Formula  Space group  Case  Theory  Remark  Result
amorphous In-Zn oxide (In:Zn = 2:1)  -  O atom (neighbours In at 2.10 Å (which has 5 O), In at 2.15 Å (3 O), In at 2.20 Å (6 O); 3.15 Å from the defect) at an O vacancy (charge 0; the missing O was bonded to 3 In; nearest metals In at 1.6 Å, In at 2.0 Å, In at 2.4 Å, Zn at 3.1 Å and In at 3.5 Å), 1 eV broadening, energy scale calibrated to ZnO's measured peak  r²SCAN with half a core hole  such values missed their lab check; a learned potential made the glass  O K-edge XANES onset energy at σ = 0.25 Mb 530.63 eV; intensity-weighted mean energy of the O K-edge absorption (528–548 eV) 537.90 eV; O K-edge XAS peak position (1st of 2 peaks) 532.5 eV; O K-edge XAS peak position (peak 2 of 2) 537.8 eV
α-cristobalite SiO2(101) with 4.9 single silanols per nm²  -  loss peak (mostly the O-H stretch of weakly hydrogen-bonded OH bonded to Si; the 2nd highest in wavenumber of 3 such) in the infrared difference spectrum (after less before, reacting groups only, field normal to the surface, 20 cm-1 line width) of the step O-MoOCl3* + H2O → O-MoOCl2(OH)* + HCl (earlier: MoOCl4 binds at O-H and loses Cl as HCl), 1.6 nm² cell  r²SCAN+rVV10  such values missed their lab check in r2SCAN+rVV10; the product may have lower forms  harmonic normal-mode frequency 3751 cm⁻¹
cubic MgO  Fm-3m  Li-for-Mg substitution next to a Sc-for-Mg substitution, ground-state configuration in each charge state  HSEsol  the supercell may bias an open shell's anisotropy; not checked against measurements  minimum dE_f/dε over defect orientations for biaxial tensile strain in the (001) plane, q = +1, E_F at the VBM -67 meV/%; maximum dE_f/dε over defect orientations for biaxial tensile strain in the (001) plane, q = +1, E_F at the VBM -50 meV/%; strain sensitivity of the defect formation energy under [110] uniaxial tensile stress, signed minimum over orientations (q = +1, Fermi level at VBM) -40 meV/%; formation energy change per unit tensile strain under [110] uniaxial stress, highest value over orientations, q = +1, E_F at the valence band maximum -19 meV/%
aqueous scission of the silicon–oxygen bond in Si(OSiH3)(OH)2-OH (a molecular model for SiO2) by H3PO4 in the presence of H3O⁺  -  explicit solvation by 3 extra waters, 1 molar etchant in preassociated form, associative channel  PBE0-D3(BJ)/SMD//B3LYP-D4  this method missed its lab check  effective activation Gibbs energy at 25 °C (maximum rise above the lowest preceding minimum, reactants included) 68.3 kJ/mol; log10 k (Eyring, per bond, k in s⁻¹, 25 °C, 1 M preassociated etchant) 0.8
Si-terminated Mo3Si(110) surface with one Si atom at 3.2 Å depth replaced by Pd  -  -  RPBE on rescaled rev-vdW-DF2 geometries  the same calculation in rev-vdW-DF2 missed its lab check on pure metals  substitutional formation energy E_form (Pd supplied by solid palladium, Si removed to solid silicon) 1.38 eV
cubic ZnS  F-43m  magnesium on the zinc site at the undissociated screw dislocation, Burgers vector 1/2⟨110⟩, line along ⟨110⟩, core structure: shuffle set, in the middle of a six-membered ring, one defect per 15.2 Å of line  r²SCAN  -  shortest interatomic distance to Mg at the core in charge state 0 2.47 angstrom; net atomic charge of Mg at the dislocation core from Löwdin population analysis, charge state 0 1.46 e; distance of the lowest-energy site from the dislocation core centre, charge state 0 1.6 angstrom; Voronoi excess volume, before segregation, of its most favourable core site at charge 0 0.8 %
α-Ga2O3:Ge (R-3c) with 1.56% of Ga replaced by Ge (6.5 × 10^20 cm^-3)  -  regularly spaced neutral dopants, constrained to the pristine r2SCAN cell, no SO coupling  r²SCAN  not checked against measurements  calculated undoped host band gap 3.513 eV
cubic Rh  Fm-3m  pair of hydrogen and oxygen interstitials, supercell: 108 sites, separation: 2.20 Å, shared host neighbors: none, Rh neighbors: 3 for H, 4 for O  RPBE on rescaled r²SCAN geometries  not checked against measurements  pair binding energy (positive when binding is favorable) -0.086 eV
indium zinc oxide (amorphous, 1 In per 3 Zn)  -  Zn atom (bonded to 3 O and 1 H; to 4 O without the defect; 1.68 Å from the defect) at interstitial H (charge -1; as H on metal; nearest metals Zn at 1.6 Å, Zn at 1.7 Å, Zn at 2.7 Å, In at 2.9 Å and Zn at 3.2 Å)  r²SCAN  not checked against measurements; a learned potential made the glass; usually not the lowest form at this charge; includes a lasting rearrangement of the glass; without the cell's charged background, about 0.2 eV higher per unit of positive charge; with the core hole its sign may differ  ΔE_B(Zn 1s, initial state) with respect to the pristine-film Zn average 0.79 eV; initial-state Zn 1s core-level binding energy shift relative to the same atom in the defect-free structure 0.26 eV
ScBr adsorbed on Sc/Si-terminated ScSi(010) (axes c < a < b)  -  -  rev-vdW-DF2  this method missed its lab check  formation energy w.r.t. Sc(s) + HBr(g) + H2(g) -1.78 eV
H interstitial near the amorphous Al2O3/amorphous Si3N4 interface  -  2.4 Å from interface 2 in a-Si3N4, bonded to 1 N for q = +1 and to 1 Si for q = -1, E_F at the VBM of a-Si3N4, relative to H2 molecules  HSE  one site in one model; not converged with the cell's size; not checked against measurements  defect formation energy in charge state 0 1.24 eV; defect formation energy in charge state -1 1.80 eV
amorphous InGaZnO4 of low density (4.75 g/cm³)  -  O atom (neighbours Ga at 1.80 Å (which has 4 O), Ga at 1.86 Å (4 O), Ga at 2.27 Å (4 O); 2.59 Å from the defect) at an O vacancy (charge 0; the missing O was bonded to 2 In and 1 Ga; nearest metals Ga at 1.4 Å, In at 2.0 Å, In at 2.0 Å, Ga at 3.1 Å and Zn at 3.1 Å)  LAK with a full core hole on r²SCAN geometries  such values missed their lab check; a learned potential made the glass  O K-edge XAS onset shift vs. the same atom in the defect-free structure -1.41 eV; shift in the center of gravity of the O K-edge absorption relative to the same atom without the defect -0.37 eV
Co  Fm-3m  adsorbed atomic N on the (111) surface, unreconstructed, with the B step (close-packed, with a triangular microfacet), on the vicinal (332) surface with terraces 11.3 Å wide, one N per 7.3 Å of step, with N at the step, bonded to 1 Co of the terrace, 1 Co of the step's edge and 2 Co of the step's foot  r²SCAN+rVV10 on rescaled PBEsol geometries  -  local magnetic moment on N 0.0 μ_B
GaP  F-43m  Ni on Ga's site at the P core of the 90° Shockley partial, Burgers vector 1/6⟨112⟩, line along ⟨110⟩, glide plane (111), core structure: glide set, with the double-period reconstruction, one defect per 15.4 Å of line  r²SCAN  -  shortest interatomic distance to Ni at the core in charge state -2 2.18 angstrom; net atomic charge of Ni at the dislocation core from Löwdin population analysis, charge state -2 0.62 e; Hirshfeld-projected atomic moment of nickel at the dislocation core for defect charge -2 0.63 μ_B; distance of the lowest-energy site from the dislocation core centre, charge state -2 0.8 angstrom; Voronoi excess volume, before segregation, of its most favourable core site at charge -2 4.0 %
a-InGaZnO (In:Ga:Zn = 4:1:1)  -  O atom (neighbours Zn at 1.96 Å (which has 5 O), In at 2.04 Å (5 O), In at 2.06 Å (6 O); 3.15 Å from the defect) at an O vacancy holding one H (charge -1; as H on metal; the missing O was bonded to 3 In; nearest metals In at 1.4 Å, In at 2.2 Å, In at 2.6 Å, In at 3.6 Å and Ga at 3.8 Å)  HSE06 on r²SCAN geometries  such values missed their lab check; a learned potential made the glass; metals trap two of the electrons, and in HSE06 such forms are almost never as stable as charge +1; includes a lasting rearrangement of the glass  ¹⁷O QCC (C_Q) 5.70 MHz; EFG tensor asymmetry 0.28
wurtzite AlN  -  Zr-for-Al substitution next to an Al vacancy, charge -2, atom: N with 2 Al at 1.80 Å and 1 Zr at 1.93 Å, 1.9 Å from the defect  PBEsol ΔSCF on r²SCAN geometries  such values missed their lab check  N 1s core-level shift relative to the perfect crystal -1.96 eV
AlH(CH3) on aluminum-terminated γ-TiAl(110) with a pre-existing bromine coverage of 7.3 atoms per nm²  -  slab area 1.37 × 10⁻¹⁴ cm² per cell  rev-vdW-DF2  the surface itself rearranges; the layer rearranges into a lower form than its reference; an adsorbed state may be short-lived; the layer has a lower arrangement that the search missed; may include a further rebuilding of the surface  Bader net charge Q_ads -0.16 e; adsorption-induced work function shift Δφ 0.12 eV; harmonic ν_max of the adsorbate 3037 cm⁻¹
bare Cu(111) slab  -  C atom (in CH3; bonded to 3 H, and to 3 Cu of the surface) of the adsorbed product of the step InMe3 → InMe2* + Me*, surface concentration Γ = 1.14 nm⁻²  r²SCAN ΔSCF on r²SCAN+rVV10 geometries  not checked against measurements; the product may have lower forms  ΔBE(C 1s) vs. C bonded to 3 H and In in InMe3(g) (adsorbate-free surface work function added) -0.91 eV; initial-state part of the C 1s shift (relative to C bonded to 3 H and In in gaseous InMe3, after adding the adsorbate-free surface's work function) 1.89 eV; final-state (screening) part of the C 1s shift (relative to C bonded to 3 H and In in gaseous InMe3, after adding the adsorbate-free surface's work function) -2.80 eV
rutile SnO2  P42/mnm  Nb on Sn's site next to a vacancy of Sn, charge -2, spin 1/2, about C1 symmetry, nucleus: Sn with 6 O at 2.06 to 2.07 Å, 3.56 Å from the atom with the most spin  HSE  the isotropic part lacks core polarization  a_iso(¹¹⁹Sn) 22.7 MHz; anisotropic ¹¹⁹Sn hyperfine coupling constant b (A∥ = a + 2b) -0.86 MHz
sphalerite-structure BeO:Mg (33.3 at.% of cations)  -  no applied stress, one SQS realization with cell contents Be32Mg16O48  HSE06 on r²SCAN+rVV10 geometries  this method missed its lab check  calculated electronic band gap (counting any defect levels) 7.0 eV
MoSi2  I4/mmm  cleavage through a sheet of Nb on Mo sites in the (001) plane, C11b structure, 2.44 Nb per nm² or 1 per 4 primitive cells of the plane, neutral cell, cut between atomic planes 1.33 Å apart, with Si outermost on both sides  r²SCAN  not checked against measurements  rigid ΔW_sep per Nb atom (doped minus pure crystal) -0.12 eV; σ_max of the rigid traction–separation curve 34.6 GPa; relative shift of the maximum traction from the pure-crystal value -2.1 %
β-Si3N4(0001) with 6.0 NH2 and 6.0 NH per nm²  -  band of the symmetric N-H stretch of hydrogen-bonded NH2 bonded to Hf and Si (one mode per cell) at the reacting site before the step N-HfCl3* + N2H4 → N-HfCl2(NHNH2)* + HCl (earlier: HfCl4 binds at N-H and loses Cl as HCl), 1.5 nm² cell  GGA-PBEsol  -  average length of the stretching bonds 1.033 angstrom
clean Mo(100) surface after addition of 15.2 F/nm²  -  recoil ejection of MoF3 from the surface, kick along the outward normal to the group MoF3 as a whole with ligands that it shared with its neighbours, which has 9 Mo-Mo and 3 F-Mo bonds to the surface and whose Mo lies 1.35 Å below the highest atom, 0.79 nm² cell at 0 K  r²SCAN molecular dynamics  not checked against measurements  estimated kinetic energy of outward center-of-mass motion of escaped MoF3 for a recoil of 12.21 eV 5.70 eV
a regular O atom near the interface of HfO2 on Si(001)  -  1.2 Å into the amorphous HfO2 from interface 2, the lower (001) face of Si against HfO2, total charge +1, reaction: H in a bond of the channel → H on the interface's O  HISS + transition-state theory with a kT/h prefactor  one path at one site in one model; the reactants have a lower arrangement; not checked against measurements  base-10 logarithm of the zero-point-corrected forward rate in s⁻¹ at 125 °C -3.1; base-10 logarithm of the zero-point-corrected forward rate in s⁻¹ at 400 °C 3.7